- InGaZnO<sub>4</sub> in a low-density amorphous state at 5.53 g/cm³, In atom (bonded to 5 O; 2.81 Å from the defect) at an O vacancy holding one H (charge -1; as H on metal; the missing O was bonded to 3 In and 1 Ga; nearest metals Zn at 1.4 Å, In at 1.8 Å, In at 2.3 Å, Ga at 3.0 Å and Ga at 3.5 Å): HSE06 on r2SCAN geometries (remark: such values missed their lab check, which had only other elements; a learned potential made the glass; metals trap two of the electrons, and in HSE06 such forms are almost never as stable as charge +1; includes a lasting rearrangement of the glass; the sign means little, as η is near 1) ¹¹⁵In quadrupolar coupling constant C_Q -205 MHz